DFT results

| Formula | Case | Method | Remark | Result |
|---|---|---|---|---|
| bare alpha-Al2O3 (0001) | N atom (in C2H6N; bonded to 2 C, and to Al of the surface) of reacted SiMe2(NMe2)2 (split into C4H12NSi (on Al and O) and C2H6N (on Al)), coverage 0.73 per nm² | r²SCAN+rVV10 | other products may be lower | smallest bonded N–C distance 1.44 Å; length of the longest nitrogen–carbon bond 1.45 Å; r(N_ads–Al_surf) 1.82 Å; height above the topmost non-hydrogen atom of the adsorbate-free surface 2.4 Å |
| amorphous phase of Hf2Si2O5N2 | reaction Si-O + HF → Si-F + H-O of one molecule with one Si-O bond, at one 1.59 Å bond picked as typical, with the attacked Si bonded to 2 O and 2 N, and the leaving O to 1 Si and 1 Hf at an angle of 171° to the bond | rev-vdW-DF2 on r²SCAN+rVV10 geometries | barely checked against measurements; a learned potential made the glass; other bonds change too; probably about 0.2 eV too low, to judge by coupled cluster on molecules; the search is unsure in glasses with a metal; the attacked bond doesn't fully break | reaction barrier measured from the free molecule and the empty glass 0.63 eV |
| wurtzite aluminum nitride | V(N)–O(N), in its lowest form at each charge | r²SCAN | not checked against measurements | lowest principal value of the elastic dipole tensor for q = +1, E_F = E_VBM (positive = expansive) -7.6 eV; intermediate principal value of the force dipole tensor (elastic dipole, positive for dilation of the crystal) in the +1 charge state, E_F at the valence band top -4.6 eV; highest principal component of the elastic dipole tensor, P_max (charge state +1, Fermi level at the valence band maximum, positive for expansion of the host) 7.5 eV |
| chlorine-terminated Si(001) 2×1 surface | band of the Ge-Cl stretch of Cl bonded to Ge (one mode per cell) at the reacting site before the step SiCl2(g) + Cl* → SiCl3* (at a surface Ge atom next to Ge), 2.4 nm² cell | r²SCAN+rVV10 | - | d_avg of the bonds involved in the stretching mode 2.162 Å; interatomic force constant along the bond axis, from the Cartesian Hessian 12.9 eV/Å² |
| free-standing Hf0.5Zr0.5O2 slab (parent phase: polar orthorhombic Pca21, orientation: (100), cation layers: 6) | polar axis c, Hf and Zr in alternate planes, with 2 HCl taken up on each face per 26 Å² cell | r²SCAN+rVV10 | not checked against measurements | mean bond length of Cl bound to 1 cation (at the polarization's positive face) 2.51 Å; mean Bader charge of Cl bound to 1 cation (at the polarization's positive face) -0.68 e; ⟨d_M–Cl⟩ for μ_2-Cl at the positive polar surface 2.68 Å; average Bader charge on Cl atoms bonded to 2 cations at the positively polarized surface -0.66 e; ⟨d_M–O⟩ for μ_3-O at the positive polar surface 2.10 Å; average Bader charge on O atoms bonded to 3 cations at the positively polarized surface -1.31 e |
| pristine monoclinic HfO2(001) | etch step CH3F(g) → CH3 (on 1 O) + F (on 2 Hf) (CH3F breaking its C-F bond), 1.06 nm² cell | HSE06-D3(BJ)//r²SCAN+rVV10 | not checked against measurements; the surface is metastable, as it has a lower form | E_a from the adsorbed state 1.42 eV; transition-state energy relative to the separated reactants 0.64 eV; activation barrier in the reverse direction 3.34 eV |
| clean W(110) | bis(cyclopentadienyl)dimethylhafnium adsorbed on a full inhibitor layer of (dimethylamino)trimethylsilane (bound by SiMe3(NMe2) → SiC5H14N* + ½ H2; 2.0 per nm²), 1.48 nm² cell | rev-vdW-DF2//r²SCAN+rVV10 | not checked against measurements | adsorption energy of the intact molecule, negative when bound -0.57 eV |
| Hhfac adsorbed on Al-terminated θ-CuAl2(001) | Hhfac: hexafluoroacetylacetone (enol) | rev-vdW-DF2 | - | shortest adsorbate-to-substrate O–Al bond distance 1.83 Å; shortest adsorbate-to-substrate C–Al bond distance 2.05 Å; r_max(O–C), adsorbate-internal bonds 1.52 Å; r_max(C–C), adsorbate-internal bonds 1.54 Å; r_max(C–F), adsorbate-internal bonds 1.38 Å |
| gaseous SeCl⁻ | singlet, anion of: selenium monochloride | ωB97X-D3(BJ) | - | Hirshfeld charge q(Se) -0.66 e; Hirshfeld charge q(Cl) -0.34 e |
| amorphous In-Ga mixed oxide with a molar In-to-Ga ratio of 3:1 | O atom (bonded to 2 In and 1 Ga; 2.53 Å from the defect) at an O vacancy holding two H (charge 0; as two H on metals; the missing O was bonded to 1 In and 2 Ga; nearest metals Ga at 1.9 Å, Ga at 2.0 Å, In at 2.3 Å, In at 3.2 Å and Ga at 3.2 Å) | r²SCAN | not checked against measurements; a learned potential made the glass; with the core hole its sign may differ | initial-state ΔBE(O 1s) vs. the O mean in the defect-free film -0.11 eV; O 1s binding energy shift in the initial-state approximation, relative to the same atom without the defect -0.02 eV |
| gas-phase dissociative ionization e⁻ + SiMe3(OMe) → SiMe3⁺ + OCH3 + 2 e⁻ | - | PBE0-D3(BJ)//ωB97X-D3(BJ) | not checked against measurements | thermochemical onset at 0 K 10.97 eV |
| atomic Cl adsorbed on Ni(111) | - | r²SCAN+rVV10//rev-vdW-DF2 | the same calculation in rev-vdW-DF2 missed its lab check on binding energies | ΔG_ads (harmonic approximation, 200 °C, 10 Pa) -2.94 eV; ΔG_ads (harmonic approximation, 300 °C, 10 Pa) -2.73 eV; ΔG_ads (harmonic approximation, 400 °C, 10 Pa) -2.52 eV |